Formula  Space group  System  Theory  Remark  Result
hafnium indium carbide MAX phase  P6$_{3}$/mmc  zinc incorporated on the indium sublattice ($\mathrm{Zn_{In}}$), on 1 of 8 sublattice sites  rev-vdW-DF2  -  density of states N(E) averaged over approximately E$_{F}$ ± 0.4 eV 0.305 states/eV per atom
orthorhombic NiMg$_{3}$C$_{4}$  Immm  -  SevenNet-0 (machine-learned potential)  doubtful: it relaxed to a cell whose proportions differ from the given one's by over 8%  formation energy 0.08 eV/atom